{"compound": "reaction Ru(tmm)(CO)3* → Ru(tmm)(CO)2* + CO* on Ru(0001) precovered with 7.5 H per nm²", "system": "1.59 nm² cell, tmm: trimethylenemethane", "method": "harmonic transition-state theory on RPBE//rev-vdW-DF2", "remark": "no saddle, as the path falls straight to the products; may be too fast, as any rise to the separated fragments isn't counted", "log10 of the reactive sticking coefficient at 300 °C, neglecting site blocking by the layer": -0.1}
{"compound": "reaction Mo(PhEt)2* → Mo(cyclo[C(CHCH3)CHCHCHCHCH])(PhEt)* + H* on Mo(110) precovered with 9.1 H per nm²", "system": "1.75 nm² cell, PhEt: ethylbenzene", "method": "harmonic transition-state theory on r2SCAN+rVV10//rev-vdW-DF2", "remark": "the same calculation in rev-vdW-DF2 missed its lab check on clean surfaces' barriers; any barrier to entering the layer is left out; may be too fast, as any rise to the separated fragments isn't counted", "log10 of the reactive sticking coefficient at 300 °C, neglecting site blocking by the layer": 0.0}
{"compound": "decomposition of *RhCl(PF3)2 to *RhCl(PF3) and *PF3 on NH-modified Rh(111) (NH coverage 3.8 nm⁻²)", "system": "cell cross-section 1.57 nm^2", "method": "harmonic transition-state theory on r2SCAN+rVV10//rev-vdW-DF2", "remark": "the same calculation in rev-vdW-DF2 missed its lab check on clean surfaces' barriers; the slab's lower magnetic state isn't used; may be too fast, as any rise to the separated fragments isn't counted", "log10 of the reactive sticking coefficient at 300 °C, neglecting site blocking by the layer": 0.0}
{"compound": "decomposition of HCHO* into HCO* and H* over Ir(111) with MeCp preadsorbed at 1.9 × 10¹⁴ cm⁻²", "system": "cell cross-section 1.61 nm^2", "method": "harmonic transition-state theory on r2SCAN+rVV10//rev-vdW-DF2", "remark": "the same calculation in rev-vdW-DF2 missed its lab check on clean surfaces' barriers; any barrier to entering the layer is left out; the saddle is mainly another motion than the bond's breaking", "log10 of the reactive sticking coefficient at 300 °C, neglecting site blocking by the layer": 0.0}